Task: estimate the HSE06 result for monoclinic ZrO2 (P21/c) with 3.12% of its metal sites occupied by Sn and 3.12% of its O sites empty, the vacancies being uncompensated (unstressed, disorder represented by a single Zr31SnO62 quasirandom cell) (remark: not checked against measurements).
Answer: direction-averaged clamped-strain static permittivity 19.7, mean optical dielectric constant 4.73, lowest principal static dielectric constant at constant strain 16.8, second-largest principal static permittivity at constant strain 20.5 and highest principal static relative permittivity at constant strain 21.7

Task: estimate the PBEsol result for polar orthorhombic (Pca21) ZrO2 with Al on 6.25% of the cation sites and compensating vacancies on 1.56% of the O sites ((001) film at +1% biaxial strain, one quasi-random Zr30Al2O63 cell) (remark: not checked against measurements).
Answer: direction-averaged clamped-strain static permittivity 30.7, out-of-plane static dielectric constant at fixed strain 37.3, mean optical dielectric constant 5.38, κ along the long axis a (static, fixed strain) 22.6, low-frequency dielectric constant along [010], clamped cell 32.0 and εc at fixed strain (static, polar axis) 37.3

Task: estimate the HSE06 result for Mg-substituted m-phase ZrO2 (P21/c) with a Mg cation fraction of 3.12% and a compensating O-vacancy fraction of 1.56% (unstressed, disorder represented by a single Zr31MgO63 quasirandom cell).
Answer: direction-averaged clamped-strain static permittivity 18.9, lowest principal static dielectric constant at constant strain 16.2, second-largest principal static permittivity at constant strain 19.6 and highest principal static relative permittivity at constant strain 20.9

Q: What does r2SCAN+rVV10 give for ZrO2:K (Pca2₁, 6.25% cation-site substitution, 4.69% of O sites vacant for charge balance) (unstressed, disorder represented by a single Zr30K2O61 quasirandom cell) (remark: a more distorted form of the stress-free polar phase is lower)?
A: The direction-averaged clamped-strain static permittivity is 24.3, the κ along the long axis a (static, fixed strain) is 21.5, the low-frequency dielectric constant along [010], clamped cell is 24.8 and the εc at fixed strain (static, polar axis) is 26.5.